Crystal & Symmetry & Functional & Remark & ΔH_mix relative to Ag2HgSiSeTe3 (Cm) and Na2HgSiSeTe3 (Cm) [meV/atom] \\
\hline
triclinic NaAgHgSiSeTe3 & P1, no. 1 & DFT (LDA) & doubtful: the cell and its end members may not have kept one structure & 9.394 \\